DFT results

Formula, Case, Functional, Remark, Energy of the overall reaction per atom removed [eV]
bare monoclinic ZrO2(-111), "reaction Zr* + 4 CH3OH(g) → Zr vacancy holding 4 H + Zr(OCH3)4(g) at a top Zr atom (originally bonded to 6 O), 1.33 nm² cell", rev-vdW-DF2//r2SCAN+rVV10, r2SCAN+rVV10 missed its lab check on which materials etch, -0.61